Simulation summary

Compound; Space group; System; Theory; Remark; Result
MgZr₃; I4/mmm, No. 139; (001)-plane biaxial strain: +0.75%; r2SCAN; -; average volume per atom 23 A^3/atom
La₂Ni₃Ge; P6̄m2, No. 187; ε_biax = +1% in the (0001) plane, all other strains zero; MACE-MPA-0 (machine-learned potential); -; frequency of the lowest Γ-point optical mode (negative values denote imaginary frequencies) 68.79 cm-1
Pd3Si2; R-3m; -2.4% biaxial strain in the (0001) plane; PBEsol; doubtful; elastic strain energy 14.97 meV atom⁻¹
YAuOSe; Cmme; -; HSE06; -; calculated band-gap energy 1.3 eV